Computed values

DFT-LDA gives HfGeO4 in I4_1/amd, no. 141 a mean clamped-ion dielectric constant of 4.267, a direction-averaged n(0) of 2.066 and a birefringence (n_e − n_o) of 0.107.